Simulation summary

Compound; Symmetry; Theory; Remark; E_mix (ref. TaNiGa and NbNiGa, both F4̄3m) [meV/atom]
ordered Ta₀.₇₅Nb₀.₂₅NiGa; P4̄3m, #215; rSCAN; doubtful: it includes the strain energy of another functional's geometry; -0.199